crystal, system, functional, remark, result
wurtzite ZnO(10-10) hydroxylated to 3.0 terminal and 3.0 bridging OH plus 3.0 adsorbed H2O per nm², "O atom (in CHO2; bonded to C, and to Zn of the surface) of reacted HCOOH (split into CHO2 (on Zn) and H (on O)), adsorbate coverage of 0.75 per nm²", PBEsol ΔSCF on r2SCAN+rVV10 geometries, not checked against measurements; other products may be lower, O 1s core-level shift (CLS) from the line of O bound to C in gas-phase HCOOH -2.42 eV
intermediate in the aqueous cleavage of the Si-O bond of Si(OH)3-OH by water, "1 further explicit water, in pure water, associative path; at this point: adduct", B3LYP-D4/C-PCM, -, Si–O_LG distance (LG: leaving group) 1.715 angstrom
reaction SiH2I2* → SiHI2* + H* on Si-terminated PtSi(011) (axes b < a < c) precovered with 6.3 I per nm², 1.58 nm² surface supercell, harmonic transition-state theory on r2SCAN+rVV10//rev-vdW-DF2, the same calculation in rev-vdW-DF2 missed its lab check on clean surfaces' barriers, "log10 of the reactive sticking coefficient at 300 °C, neglecting site blocking by the layer -17.2"
reaction C2* → 2 C* on Mo/Si-terminated tetragonal MoSi2(110), -, rev-vdW-DF2, a much lower path may exist, "breaking C–C bond length in the transition state 1.86 angstrom; ν‡ (magnitude of the imaginary frequency, fixed slab) 300 cm⁻¹; transition-state net Bader charge of the adsorbate -3.19 e; zero-point energy contribution to the forward activation barrier -0.07 eV"